DFT results

tetragonal Fe1 Ga1 Ti2 [P4/mmm, #123] / r²SCAN / mean Bader charge (Ti): 1.16 e / mean Bader charge (Fe): -1.19 e / mean Bader charge (Ga): -1.12 e
BaCu3Ga [Imma] / r²SCAN / mean Bader charge (Ba): 1.23 e / mean Bader charge (Cu): -0.34 e / mean Bader charge (Ga): -0.23 e